DFT results

[PBEsol] Fe3Te3Tl (P63/m), ε = +2% along [0001], all other strain components zero: average distance from each atom to its closest neighbor = 2.665 Å, minimum first-shell distance around Tl = 3.410 Å, longest Tl bond length in the first coordination shell = 3.491 Å
[optB88-vdW] NbRe3S5Se3 (P3m1): mean atomic volume = 19.8 Å^3/atom
[PET-MAD-S 1.6 (machine-learned potential)] C2HfSi (P3m1): formation energy per atom = -0.22 eV atom⁻¹
[PBEsol] Ba2O9SrTi3 (Cmmm), -1.2% [100] uniaxial strain: average electron effective mass = 0.55 m_e
[PBE0@PBE] CdF6Pt (R-3m): calculated Eg^dir = 5.514 eV
[PBE] AlZnInO4 (R3m): average electron effective mass = 0.24 m_e
[Tersoff (force field)] ordered Ge0.25Si0.75 (P-4m2), under biaxial strain of +3% in the (100) plane: lowest Γ-point phonon frequency excluding acoustic modes (imaginary reported as negative) = 208.0 1/cm
[Stillinger-Weber (force field)] Cd5HgS3Se3 (P3m1): K0 = 57 GPa
[PBE] ordered W0.5Mo0.5O3 (Pmm2): longest Mo bond length in the first coordination shell = 1.913 Å
[PBEsol] La2TiRuO6 (P4/mmm), at 6 GPa: calculated band gap = 0.00 eV
[PW91] AgCo3 (Pmmm) (remark: doubtful: it includes the strain energy of another functional's geometry): formation energy per atom = 0.31 eV atom⁻¹
[PET-OMat-S (machine-learned potential)] La3Ru4Fe4B6 (Fmm2), +1.5% shear strain between [010] and [100]: elastic strain energy = 0.533 meV per atom, shear stress τ = 0.844 GPa
[HSE06] MoOS (F-43m): maximum spin magnetic moment on a single atom = 1.966 μ_B
[PET-MAD-S 1.6 (machine-learned potential)] MoTe2 (molybdenum ditelluride), isolated sheet, in-plane εxx = εyy = +3%: elastic strain energy = 19.46 meV per atom, mean normal membrane stress (tension positive) = 2.632 N/m
[AM05] L11 PdPt (R-3m), under 3 GPa: calculated band gap = 0.00 eV
[PBEsol] HLiNbO6Ta (R3): formation energy per atom = -2.33 eV atom⁻¹